{"formula": "In₃Au₂Ag₄", "sg": "P1̄, No. 2", "xc": "r2SCAN", "colour CIELAB (L*)": 89, "colour CIELAB (a*)": 2, "colour CIELAB (b*)": 0.00, "colour CIELAB (C*)": 2}
{"formula": "RuNiNb₆", "sg": "Pm3̄, No. 200", "xc": "r2SCAN", "colour CIELAB (L*)": 85, "colour CIELAB (a*)": 0.00, "colour CIELAB (b*)": 1, "colour CIELAB (C*)": 1}